{"formula": "Ge (Fd-3m) with Be on 0.781% of the Ge sites (3.4×10²⁰ cm⁻³)", "case": "periodic array of neutral dopants, at the undoped r2SCAN lattice, no spin-orbit coupling, conduction band edge taken at L", "xc": "TASK on r2SCAN geometries", "remark": "the same calculation in HSE06 missed its lab check", "doping-induced increase in optical bandgap [eV]": 0.627, "hole Drude effective mass [mₑ]": 0.270, "plasma energy Ep without background dielectric screening [eV]": 1.87}
{"formula": "Sn-substituted GaAs (F-43m, 3.12% Sn occupancy on the As site, 6.9×10²⁰ cm⁻³)", "case": "periodically doped with neutral impurities, r2SCAN cell parameters from before doping, excluding SOC", "xc": "HSE06 on r2SCAN geometries", "remark": "this method missed its lab check", "doping-induced increase in optical bandgap [eV]": 0.223}
{"formula": "Si-substituted GaSb (F-43m, 3.12% Si occupancy on the Ga site, 5.5×10²⁰ cm⁻³)", "case": "neutral dopants in a periodic supercell, lattice constants fixed at the undoped r2SCAN+rVV10 values, without SOC", "xc": "LAK on r2SCAN geometries", "remark": "the same calculation in HSE06 missed its lab check", "absorption-edge blueshift of the pristine host in the rigid-band approximation (RBA) at equivalent electron doping [eV]": 0.501, "optical effective mass of the undoped host in the rigid-band approximation at the same electron concentration [mₑ]": 0.178, "unscreened Drude plasma frequency of the pure host with equivalent rigid-band electron doping [eV]": 2.06}
{"formula": "I-substituted ZnTe (F-43m, 3.12% I occupancy on the Te site, 5.6×10²⁰ cm⁻³)", "case": "neutral dopants in a periodic supercell, lattice constants fixed at the undoped r2SCAN+rVV10 values, without SOC", "xc": "HSE06 on r2SCAN geometries", "remark": "this method missed its lab check; the sampled k-points may miss some valleys", "blue shift of the absorption edge of the undoped host at the same electron concentration in jellium [eV]": 0.664, "electron optical effective mass (undoped host, same electron concentration, jellium background) [mₑ]": 0.244, "Drude plasma frequency of the pristine host with the same electron concentration and a uniform compensating background [eV]": 1.77}
{"formula": "Sn-substituted InSb (F-43m, 3.12% Sn occupancy on the In site, 4.5×10²⁰ cm⁻³)", "case": "neutral dopants in a periodic supercell, lattice constants fixed at the undoped r2SCAN+rVV10 values, without SOC", "xc": "r2SCAN", "remark": "the same calculation in HSE06 missed its lab check; the sampled k-points may miss some valleys", "blue shift of the absorption edge of the undoped host at the same electron concentration in jellium [eV]": 1.009, "electron optical effective mass (undoped host, same electron concentration, jellium background) [mₑ]": 0.180, "Drude plasma frequency of the pristine host with the same electron concentration and a uniform compensating background [eV]": 1.86}
{"formula": "Al-substituted ZnTe (F-43m, 3.12% Al occupancy on the Zn site, 5.6×10²⁰ cm⁻³)", "case": "neutral dopants in a periodic supercell, lattice constants fixed at the undoped r2SCAN+rVV10 values, without SOC", "xc": "TASK on r2SCAN geometries", "remark": "the same calculation in HSE06 missed its lab check; the sampled k-points may miss some valleys", "blue shift of the absorption edge of the undoped host at the same electron concentration in jellium [eV]": 0.506, "electron optical effective mass (undoped host, same electron concentration, jellium background) [mₑ]": 0.269, "Drude plasma frequency of the pristine host with the same electron concentration and a uniform compensating background [eV]": 1.69}
{"formula": "Nb-doped β-Ga2O3 (C2/m, 1.67% of Ga sites substituted, 6.3×10²⁰ cm⁻³)", "case": "dopants: neutral and periodic, site neighbors: 6 O, lattice: undoped r2SCAN, site symmetry: m, SOC: off", "xc": "LAK on r2SCAN geometries", "remark": "the same calculation in HSE06 missed its lab check; dopant states pin the Fermi level, so the carrier count is an estimate", "absorption-edge blueshift of the pristine host in the rigid-band approximation (RBA) at equivalent electron doping [eV]": 0.695, "optical effective mass of the undoped host in the rigid-band approximation at the same electron concentration [mₑ]": 0.372, "unscreened Drude plasma frequency of the pure host with equivalent rigid-band electron doping [eV]": 1.32}
{"formula": "P-4m2 GaAlAs2 with 3.4×10²⁰ Cd atoms/cm³ occupying 3.12% of the Ga positions", "case": "ordered-alloy model without spin-orbit coupling, periodic arrangement of neutral dopant atoms, undoped bulk r2SCAN cell dimensions", "xc": "r2SCAN", "remark": "the same calculation in HSE06 missed its lab check", "doping-induced increase in optical bandgap [eV]": 0.120, "hole Drude effective mass [mₑ]": 0.513, "plasma energy Ep without background dielectric screening [eV]": 0.959}
{"formula": "Ga_Cd-doped wurtzite CdS (P63mc, 2.78% of Cd sites, 5.5×10²⁰ cm⁻³)", "case": "neutral dopants in a periodic supercell, lattice constants fixed at the undoped r2SCAN+rVV10 values, without SOC", "xc": "LAK on r2SCAN geometries", "remark": "the same calculation in HSE06 missed its lab check", "absorption-edge blueshift of the pristine host in the rigid-band approximation (RBA) at equivalent electron doping [eV]": 1.026, "optical effective mass of the undoped host in the rigid-band approximation at the same electron concentration [mₑ]": 0.382, "unscreened Drude plasma frequency of the pure host with equivalent rigid-band electron doping [eV]": 1.41}
{"formula": "P-4m2 GaAlAs2 with 6.8×10²⁰ Si atoms/cm³ occupying 6.25% of the Ga positions", "case": "ordered-alloy model without spin-orbit coupling, periodic arrangement of neutral dopant atoms, undoped bulk r2SCAN cell dimensions", "xc": "HSE06 on r2SCAN geometries", "remark": "this method missed its lab check", "absorption-edge blueshift of the pristine host in the rigid-band approximation (RBA) at equivalent electron doping [eV]": 0.358, "optical effective mass of the undoped host in the rigid-band approximation at the same electron concentration [mₑ]": 0.325, "unscreened Drude plasma frequency of the pure host with equivalent rigid-band electron doping [eV]": 1.70}
{"formula": "V-doped 2H-MoTe2 (P63/mmc) with 3.12% of Mo sites substituted (4.1×10²⁰ cm⁻³)", "case": "layered bulk, neutral dopants in a periodic supercell, undoped r2SCAN+rVV10 lattice parameters, without SOC", "xc": "TASK on r2SCAN+rVV10 geometries", "remark": "the same calculation in HSE06 missed its lab check", "BM shift (undoped host, RBA, same hole density p) [eV]": 0.083, "optical hole mass with EF shifted rigidly in the undoped host bands to give the same hole count [mₑ]": 1.10, "unscreened plasmon energy of the undoped host at matched hole density in the rigid-band approximation (RBA) [eV]": 0.712}
{"formula": "MgZnO2 (Pmc21) with Ga replacing 6.25% of the Zn atoms, i.e. 1.3×10²¹ Ga atoms per cm³", "case": "ordered-alloy model without spin-orbit coupling, periodic arrangement of neutral dopant atoms, undoped bulk r2SCAN cell dimensions", "xc": "LAK on r2SCAN geometries", "remark": "the same calculation in HSE06 missed its lab check", "absorption-edge blueshift of the pristine host in the rigid-band approximation (RBA) at equivalent electron doping [eV]": 1.094, "optical effective mass of the undoped host in the rigid-band approximation at the same electron concentration [mₑ]": 0.505, "unscreened Drude plasma frequency of the pure host with equivalent rigid-band electron doping [eV]": 1.90}
{"formula": "Cl-doped ZnSe (F-43m, 6.25% of Se sites substituted, 1.4×10²¹ cm⁻³)", "case": "periodically doped with neutral impurities, r2SCAN cell parameters from before doping, excluding SOC", "xc": "LAK on r2SCAN geometries", "remark": "the same calculation in HSE06 missed its lab check", "absorption-edge blueshift of the pristine host in the rigid-band approximation (RBA) at equivalent electron doping [eV]": 1.385, "optical effective mass of the undoped host in the rigid-band approximation at the same electron concentration [mₑ]": 0.412, "unscreened Drude plasma frequency of the pure host with equivalent rigid-band electron doping [eV]": 2.14}
{"formula": "phosphorus-doped P6₃mc ZnO with 1.39% substitution on the zinc sublattice (5.9×10²⁰ dopant atoms/cm³)", "case": "neutral dopants in a periodic supercell, lattice constants fixed at the undoped r2SCAN values, 3m site symmetry, without SOC", "xc": "LAK on r2SCAN geometries", "remark": "the same calculation in HSE06 missed its lab check", "absorption-edge blueshift of the pristine host in the rigid-band approximation (RBA) at equivalent electron doping [eV]": 1.615, "optical effective mass of the undoped host in the rigid-band approximation at the same electron concentration [mₑ]": 0.520, "unscreened Drude plasma frequency of the pure host with equivalent rigid-band electron doping [eV]": 2.16}
{"formula": "Zn2SnO4 (P4122) with W on 12.5% of the Zn sites (3.1×10²¹ cm⁻³)", "case": "periodic array of neutral dopants, site beside 6 O, at the undoped r2SCAN lattice, site symmetry 2, no spin-orbit coupling", "xc": "HSE06 on r2SCAN geometries", "remark": "this method missed its lab check", "absorption-edge blueshift of the pristine host in the rigid-band approximation (RBA) at equivalent electron doping [eV]": 1.940, "optical effective mass of the undoped host in the rigid-band approximation at the same electron concentration [mₑ]": 0.567, "unscreened Drude plasma frequency of the pure host with equivalent rigid-band electron doping [eV]": 2.74}
{"formula": "Pb-doped In2O3 (Ia-3, 4.8×10²⁰ cm⁻³, 1.56% of In sites substituted)", "case": "r2SCAN cell dimensions of the dopant-free crystal, periodic neutral dopants on 6-coordinate sites with O ligands, local point group 2, spin-orbit effects excluded", "xc": "LAK on r2SCAN geometries", "remark": "the same calculation in HSE06 missed its lab check; another form is close in energy, and other methods may prefer it", "absorption-edge blueshift of the pristine host in the rigid-band approximation (RBA) at equivalent electron doping [eV]": 0.821, "optical effective mass of the undoped host in the rigid-band approximation at the same electron concentration [mₑ]": 0.335, "unscreened Drude plasma frequency of the pure host with equivalent rigid-band electron doping [eV]": 1.40}